Calculated properties

Calculations on an O atom (bonded to 3 Ga and 1 Zn at 1.94 to 2.07 Å) in amorphous Ga-Zn oxide (Ga:Zn = 5:1) (defect-free, quenched sample 6) with r2SCAN meta-GGA (remark: such values missed their lab check; a learned potential made the glass) yield a C_Q(¹⁷O) of -3.21 MHz and an electric field gradient asymmetry parameter of 0.71.
Calculations on Bi on S's site in 1T-HfS2 (P-3m1) with DD-RSH-CAM (remark: a charge may not be stable; this method missed its lab check on levels) yield a no-phonon line energy for hole trapping by the defect in charge state -1 of 1.47 eV, an E_rel (h⁺ capture at q = -1) of 0.39 eV, a ⟨ħω⟩ (h⁺ capture, initial q = -1) of 23 meV, a lower limit on the Huang–Rhys factor for hole capture by a center of charge -1 of 16.7, a crossing-point barrier for nonradiative multiphonon hole capture by the center in charge state -1 of 0.76 eV and a PL peak position for radiative hole capture by the -1 charge state of 1.08 eV.
With r2SCAN meta-GGA, we obtain for a Zn atom (bonded to 4 O; to 5 O without the defect; 2.29 Å from the defect) at interstitial H (charge -1; as a hydroxyl; nearest metals Zn at 2.3 Å, Zn at 2.3 Å, Zn at 2.5 Å, Zn at 2.5 Å and In at 2.6 Å) in amorphous In-Zn oxide (In:Zn = 1:5) (remark: such values missed their lab check; a learned potential made the glass; it may ionize in a larger cell; metals trap two of the electrons, and in HSE06 such forms are almost never as stable as charge +1; the sign means little, as η is near 1) a QCC C_Q for Zn-67 of -21.1 MHz and an electric field gradient asymmetry parameter of 0.90.
Calculations on As at the Si position (As_Si) in beta-Si3N4 (No. 176) (q = -3, As relaxed off-site to a vacancy–interstitial-like geometry, no electron–phonon scattering, isotropic average) with r2SCAN + T-matrix and Boltzmann transport (remark: this method missed its lab check on dopants that give free carriers; the defect's scattering is probably a little low; rough, as it's largely extrapolated to long waves; this method makes the pure crystal's conductivity far too high) yield a phonon heat conductivity for 1 × 10²¹ defects per cubic centimeter at 300 K of 24.2 W/(m K).
With r2SCAN meta-GGA, we obtain for the complex formed by Si at the Ga position and Si at the As position (Si_Ga–Si_As) in cubic GaAs (ground-state structure at each charge state q) a defect relaxation volume for q = 0 of -4.8 Å^3, a biaxial strain coefficient of the formation energy, (001) plane, tensile strain positive, charge state q = 0 of 25 meV/%, a strain derivative of the defect formation energy for uniaxial stress along [110] (tensile strain positive), charge state 0, minimum over defect orientations of 11 meV/% and a rate of change of the formation energy with uniaxial-stress tensile strain along [110], q = 0, highest value over orientations of 13 meV/%.
Calculations on a free-standing (001) film of 6 cation layers cut from polar orthorhombic (Pca21) ZrO2 (polar axis c, 1×2 cell, with 2 × (OH⁻ added on the positive face and H⁺ added on the negative face), doped with 1 N for O and 1 F for O per 53 Å² cell, dopants in the outermost cation layer at the polarization's positive face) with r2SCAN+rVV10 (remark: not checked against measurements; includes a lasting rearrangement of the host; sensitive to the arrangement of H; the k-mesh can miss a band edge) yield an ionisation energy of the positively polarised face of 6.32 eV, an IP (P⁻ surface) of 5.91 eV, an electron affinity χ of the positively poled surface of 2.28 eV, a depth of the conduction band minimum below the vacuum level of the negative polar face of 1.86 eV and a calculated energy band gap (counting any surface states) of 4.0 eV.
Calculations on Nb on Al's site in alpha-Al2O3 (R-3c) (charge 0, spin 1, about C3 symmetry, nucleus: Al with 6 O at 1.84 to 2.01 Å, 2.78 Å from the atom with the most spin) with DD-PBE0 on HSE06 geometries yield a ²⁷Al quadrupolar coupling constant of 3.52 MHz and a ∫(ρ↑ − ρ↓) dV over the atom's Voronoi cell of 0.001 electrons.
With HISS, we obtain for an In vacancy near the interface of pseudomorphic In0.5Ga0.5As on InP(001) (5.1 Å into the In0.5Ga0.5As from interface 1, at a site bonded to 4 As) (remark: one site in one model; shallow levels aren't counted; the defect moves or rebonds away from this site) a q(EF = E_VBM), In0.5Ga0.5As of 3 e and a most stable defect charge when the Fermi energy is at the bottom of the In0.5Ga0.5As conduction band of -3 e.
With ωB97M-V//ωB97X-D3(BJ), we obtain for the gas-phase ligand exchange Pt(MeCp)(CH3)3 + GeH4 → PtH(MeCp)(CH3)2 + GeH3CH3 (remark: not checked against measurements) a H(products) − H(reactants) at 298 K of -42.2 kJ/mol, a reaction free energy ΔG at 100 °C and 1 bar of -50.5 kJ/mol, a reaction free energy ΔG at 200 °C and 1 bar of -53.1 kJ/mol, a reaction free energy ΔG at 300 °C and 1 bar of -55.9 kJ/mol and a reaction free energy ΔG at 400 °C and 1 bar of -58.6 kJ/mol.
Calculations on the reaction MoBr4* → MoBr3* + Br* on Si-terminated Mo3Si(110) precovered with 3.7 N(CH3)2 per nm² (1.35 nm² cell) with r2SCAN+rVV10//rev-vdW-DF2 (remark: the same calculation in rev-vdW-DF2 missed its lab check on clean surfaces' barriers; the layer rearranges into a higher form than its reference, and a lower one may exist; the search may have missed a lower arrangement of the layer) yield an activation energy (Ea) relative to the adsorbed reactant state of 0.19 eV and a change in apparent activation energy relative to the clean surface, both measured from the gas phase of 1.15 eV.
With PBEsol + defect scattering theory, we obtain for the rearranged defect that replaces one Al with C in PtAl2 (No. 225) (remark: not checked against measurements; less reliable, as a host atom has left its site) a Δρ0/c in the dilute limit of 14.7 μΩ cm per at.%.
With r2SCAN+rVV10, we obtain for Sr single atom on free-standing 1H-phase MoS2 monolayer with one Nb dopant occupying one Mo site (at the transition state for crossing the sheet) a nearest-neighbor Sr–Nb distance of 2.92 Å and a deformation energy of the sheet of 8.16 eV.
With r2SCAN meta-GGA, we obtain for CuAl2 (No. 140) (C16, tension ∥ [110], all other σij = 0) (remark: the structure may change to another form before the highest stress; past the first instability in r2SCAN) a lateral strain in the [001] direction at 27.5% elongation of -0.7 %.
Calculations on a Zn atom (bonded to 4 O at 1.98 to 2.03 Å) in amorphous In-Ga-Zn-O (In:Ga:Zn = 1:3:6) (pristine, quenched model 8) with HSE06 on r2SCAN geometries (remark: such values missed their lab check; a learned potential made the glass) yield a QCC C_Q for Zn-67 of -15.7 MHz.
Calculations on attack by H2O2, with retention of its O–O bond, that ruptures the Hf–O bond of a Hf(OH)2F-OHf(OH)3 cluster representing HfO2 in aqueous medium (microsolvated by 3 extra waters, 1 mol/L etchant, metal binds the entering ligand first) with ωB97M-V/C-PCM//B3LYP-D4 (remark: this method missed its lab check; the change with temperature is unreliable; the metal has fewer neighbors than in many solids, so may react far more easily than its film; the metal may hold too few waters; ωB97M-V's barriers on metals are below measured ones; forms with a further bridge, which can be much lower, were left out) yield a log₁₀(k_TST/s⁻¹) per bond (80 °C, [etchant] = 1 M) of 1.6.
With r2SCAN+rVV10, we obtain for dicobalt hexacarbonyl tert-butylacetylene adsorbed on bare Ir(111) (coverage 0.63 per nm², intact) (remark: this method missed its lab check; partly dissociated, with a bond stretched by over 18%; at best metastable, as a reacted form is lower in r2SCAN+rVV10) an adsorption energy (negative if bound) of -6.00 eV.
Calculations on the C11b MoSi2(110) / 4 atomic planes of bcc W(110) / C11b MoSi2(110) junction (bottom-to-top order, 4:10:4 commensurate interface supercell (surface cells per layer), max. strain 0.7%, layer-to-layer twist of close-packed rows 4°, then 4°) with PBEsol + Landauer transport (remark: the same calculation in r2SCAN missed its lab check on sharp joins of pure metals; an idealized interface; sensitive to the cell, as the crystal has few channels) yield an area-normalized resistance of 15.7 fΩ m², an average reflection probability R of 65.5 % and a Landauer conductance per unit area of 0.04172 ×10¹⁵ S/m².
With DFT-LDA, we obtain for Ca/Ta co-substituted Pca2₁ Hf0.5Zr0.5O2 (Ca on 6.25% of cation sites, Ta on 12.5% of cation sites) (zero external stress, one Hf13Zr13Ta4Ca2O64 SQS supercell, one domain, index 1 for the long axis and 3 for the polar axis, pointing along P relative to fluorite) (remark: not checked against measurements) a 33 component of the piezoelectric stress tensor e of -1.76 C/m², a 31 component of the piezoelectric stress tensor e of -1.32 C/m², a 32 component of the piezoelectric stress tensor e of -1.53 C/m², a 15 component of the piezoelectric stress tensor e of -0.10 C/m² and a 24 component of the piezoelectric stress tensor e of 0.83 C/m².
With r2SCAN+rVV10//rev-vdW-DF2, we obtain for the reaction cyclo[CH(SiI3)CHCHCHCH]* → cyclo[CH(SiI2)CHCHCHCH]* + I* on Mo/Si-terminated tetragonal MoSi2(110) (remark: not checked against measurements) a ΔE_rxn (species adsorbed separately) of -1.64 eV.
Calculations on the complex formed by Zr at the Hf position and Ti at the Hf position (Zr_Hf–Ti_Hf) in monoclinic HfO2 (No. 14) (charge -2, spin 1, about C1 symmetry, nucleus: O with 3 Hf at 2.10 to 2.19 Å and 1 Ti at 2.25 Å, 2.25 Å from the atom with the most spin) with r2SCAN on HSE06 geometries (remark: in a test radical the isotropic part was over 25% off the all-electron value) yield an isotropic ¹⁷O hyperfine constant A_iso of -0.06 MHz and a uniaxial hyperfine constant b of the oxygen-17 nucleus (A∥ = a + 2b) of -1.02 MHz.
Calculations on wurtzite GaN co-doped with Be (16.7% of cation sites) and Si (16.7% of cation sites) (zero pressure, single Ga32Be8Si8N48 SQS realization, lowest switching path found with all atoms free to move independently, 48 f.u.) with HSE06 on r2SCAN+rVV10 geometries (remark: not checked against measurements) yield a ΔEsw (switching barrier) of 96.3 meV per formula unit.
Calculations on Zn2SnO4 (P4122) with Si on 25% of the Sn sites (3.1×10²¹ cm⁻³) (periodic array of neutral dopants, at the undoped r2SCAN lattice, no spin-orbit coupling) with HSE06 on r2SCAN geometries (remark: not checked against measurements) yield a doped-to-undoped conduction band velocity ratio at the filling level for one electron per dopant, corrected for supercell band folding of 0.99, a fraction of spectral weight remaining in the unfolded conduction band at the one-electron-per-dopant filling level of 93 %, a projection of the conduction band onto Si atoms at the Fermi energy for one electron per dopant atom of 1.3 % and a contribution of the replaced host atom to the conduction band before doping, at the Fermi level for one electron per dopant of 6.1 %.
With r2SCAN+rVV10, we obtain for a shorted capacitor of polar (Pca21) Hf0.5Zr0.5O2 (001) between Ti-ended TiN(111) electrodes (8 cation planes thick, ordered alloy, rock-salt TiN strained to fit the film, abrupt single-domain model, polarization counted from cubic fluorite, with Mo in place of the metal of the electrode's first plane at its top interface, polarized away from the top interface) (remark: the same calculation in HSE06 missed its lab check; the film became distorted at an interface) an electron barrier height for polarization directed away from the interface of 1.37 eV, a Schottky barrier for electrons ΦBn (P toward the contact) of 0.39 eV, a Schottky barrier for holes ΦBp (P away from the contact) of 3.20 eV and an EF − EV at the interface that the polarisation points towards of 4.17 eV.
With r2SCAN meta-GGA, we obtain for an O atom (bonded to 3 In; 3.18 Å from the defect) at an O vacancy (charge 0; the missing O was bonded to 2 Ga and 1 Zn; nearest metals Ga at 1.3 Å, Zn at 1.9 Å, Ga at 2.7 Å, Zn at 2.8 Å and In at 3.4 Å) in amorphous In-Ga-Zn-O (In:Ga:Zn = 2:1:2) (remark: not checked against measurements; a learned potential made the glass; includes a lasting rearrangement of the glass; with the core hole its sign may differ) an initial-state O 1s core-level binding energy shift relative to the O average in the defect-free film of -0.27 eV and a defect-induced initial-state shift in the O 1s binding energy of the same atom of 0.22 eV.
With G0W0@ωB97X-D3(BJ)//ωB97X-D3(BJ), we obtain for gaseous Te(NMe2)2 (name: bis(dimethylamido)tellurium) an ionization energy of occupied level 1, counted from the highest, degenerate levels grouped of 7.9 eV.
Calculations on the reaction Si-C + CH3OH → Si-OCH3 + H-C of one molecule with one Si-C bond in amorphous SiBCN (hydrogen content 8 at.%, cell composition Si28B24N54C8H10) (1.93 Å bond selected for a low-energy activated complex, first shell of 3 N and 1 C for the attacked Si, 2 B and 2 Si for the leaving C, Si–C–neighbor angles 95°, 112°, 129°) with r2SCAN+rVV10 (remark: the glass is a bond-switching model; other bonds change too; this glass's gap and easiest reactions may be those of defects) yield a ΔE_ZPE for the reaction (starting from the free gas and the empty glass) of 0.11 eV.
With r2SCAN meta-GGA, we obtain for a near-interfacial H_i defect in a heterostructure of HfO2/SiO2 on Si0.75Ge0.25(001) epitaxially strained to Si (0.6 Å into the Si0.75Ge0.25 from interface 1, the upper (001) face of Si0.75Ge0.25 against SiO2, bonded to 2 Si at charge +1, bonded to 1 Si at charge -1, Fermi level at the VBM of Si0.75Ge0.25, against H2 molecules) (remark: one site in one model; not checked against measurements) an E^f (q = +1) of 0.82 eV and an E^f (q = 0) of 1.28 eV.
Calculations on the reaction [WO(OH)3(H2O)2] + C3H4O4 ⇌ [WO(C3H2O4)(OH)(H2O)2] + 2 H2O in aqueous solution (ligand, in any protonation state: malonate) with PBE0-D3(BJ)/SMD//B3LYP-D4 with 12 explicit outer waters (remark: not checked against measurements, and ωB97M-V/SMD's mean absolute error on binding constants is 2.5 log units) yield a common logarithm of the reaction equilibrium constant at 25 °C of 6.8.
With r2SCAN meta-GGA, we obtain for a Ga atom (bonded to 4 O; 3.61 Å from the defect) at an O vacancy (charge +2; the missing O was bonded to 1 In and 2 Ga; nearest metals Ga at 2.1 Å, Ga at 2.4 Å, In at 2.5 Å, Ga at 3.6 Å and Ga at 3.6 Å) in amorphous In-Ga-O with In:Ga = 1:5 (remark: such values missed their lab check; a learned potential made the glass; includes a lasting rearrangement of the glass) a C_Q (e²qQ/h) of ⁷¹Ga of -21.6 MHz and an electric field gradient asymmetry parameter of 0.82.
Calculations on gaseous SeCl(NEtMe) (name: chloro(ethylmethylamido)selenium) with binary-encounter-Bethe (BEB) theory on G0W0 levels//ωB97X-D3(BJ) (remark: not checked against measurements) yield a 10 eV total electron ionisation (EI) cross-section of 0.333 Å², a 12 eV total electron ionisation (EI) cross-section of 1.14 Å², a 15 eV total electron ionisation (EI) cross-section of 3.34 Å², a 20 eV total electron ionisation (EI) cross-section of 7.69 Å², a 30 eV total electron ionisation (EI) cross-section of 13.8 Å² and a 50 eV total electron ionisation (EI) cross-section of 18.4 Å².
Calculations on CH2CCH2 on the Ni-terminated (100) surface of δ-Ni2Si (axes b < a < c) bearing 7.6 Si atoms per nm² (1.05 nm² surface supercell) with optB88-vdW//rev-vdW-DF2 (remark: the same calculation in rev-vdW-DF2 missed its lab check on clean surfaces) yield an adsorption energy E_ads (negative = bound) of -1.92 eV and a change in adsorption energy relative to the clean surface (positive = weaker binding) of -0.29 eV.
Calculations on the reactant complex of the gas-phase protolysis Ru(OH)Cl(CO)3 + H2O → Ru(OH)2(CO)3 + HCl (singlet) with ωB97X-D3(BJ) yield a r(H–Cl) for the bond made in the reaction of 2.57 Å and a Mayer bond order of the H–Cl bond formed in the reaction of 0.04.